We ran DFT-PBEsol on tetragonal MgCoPt2B (magnesium cobalt platinum boride) (space group P4/mmm, no. 123) and found that its lowest ω_opt(Γ) (< 0 if imaginary) is 39.87 cm⁻¹. When monoclinic C4H3N3 (space group Pc, no. 7) is calculated with rVV10, the lowest ω_opt(Γ) (< 0 if imaginary) is 67.62 cm⁻¹. We ran SevenNet-l3i5 (machine-learned potential) on orthorhombic intermetallic Nb3Cr (space group Immm, no. 71) (remark: doubtful: it relaxed to a cell whose proportions differ from the given one's by over 8%) and found that its lowest ω_opt(Γ) (< 0 if imaginary) is 101.3 cm⁻¹. When cubic Cd6TiO8 (cadmium titanium oxide) (space group Fm-3m, no. 225) is calculated with SevenNet-0 (machine-learned potential), the lowest ω_opt(Γ) (< 0 if imaginary) is 53.11 cm⁻¹. When rhombohedral intermetallic SrMgCu4Sn2 (space group R-3m, no. 166) is calculated with SevenNet-l3i5 (machine-learned potential), the lowest ω_opt(Γ) (< 0 if imaginary) is 51.92 cm⁻¹. We ran PET-OMat-S (machine-learned potential) on hexagonal C1 Cd1 N2 (space group P6_3/mmc, no. 194) and found that its lowest ω_opt(Γ) (< 0 if imaginary) is 44.88 cm⁻¹. When RuWO5 (space group Amm2) is calculated with PET-OMat-S (machine-learned potential), the lowest ω_opt(Γ) (< 0 if imaginary) is 98.69 cm⁻¹. We ran DFT-PBEsol on monoclinic ordered In4SbAs0.5P1.5 (space group Pm, no. 6) and found that its lowest ω_opt(Γ) (< 0 if imaginary) is 37.89 cm⁻¹.